Calculated properties

DFT (r2SCAN) gives Si substituting for Ru at the RuAl(110)/Ti-terminated TiN(111) coincidence interface (Γ = 1/1.64 atoms/nm², 13:21 interface supercell, twisted by 11.3°, TiN lattice strained 1.7% and -1.2%) (remark: not checked against measurements; an idealized interface, with no sites tried inside the TiN; the conductor would break within itself first) a surface segregation energy of a substitutional solute from bulk RuAl onto the RuAl fracture surface (< 0 when bound) of -1.54 eV.